crystal & case & theory & remark & minimum segregation energy over all sites, relative to a substitutional site in bulk Mo (negative if bound) [eV] \\
\hline
Al segregated to the Σ3(110) twist grain boundary of bcc Mo & one solute atom per 0.84 nm² & PBEsol & the same calculation in r2SCAN missed its lab check & 0.05 \\